First-principles data

an O vacancy with added 2 F near the interface of amorphous SiO2 on amorphous InGaZnO4 (6.4 Å into the amorphous InGaZnO4 from interface 1) was studied in r²SCAN (remark: one site in one model; a nearby site is lower; a lower state of another sort isn't counted; a lower structure may be missing; not checked against measurements), where its passivation energy with respect to molecular F$_2$ for E$_F$ at midgap of amorphous InGaZnO$_4$ (exothermic < 0) equals -6.28 eV and its passivation energy, 2 HF in and H$_2$ out, exothermic < 0, Fermi level at amorphous InGaZnO$_4$ mid-gap equals -0.64 eV.